We ran rev-vdW-DF2//r2SCAN+rVV10 on the etch step (*O)3SiCl + HCl(g) + H2O(g) → (*O)2SiCl2 + *OH + H2O(g) (HCl breaking the Si-O back bond, with H2O as the proton's relay) on (101) surface of α-cristobalite SiO$_{2}$ with 4.9 chlorine atoms per square nanometer (simulation box with 1.63 nm² in-plane area) (remark: r2SCAN+rVV10 missed its lab check on barriers) and found that its forward barrier from the adsorbed state is 1.52 eV, its E(TS) − E(separated reactants) is 0.93 eV and its E$_{a}$,rev (from adsorbed products) is 0.06 eV.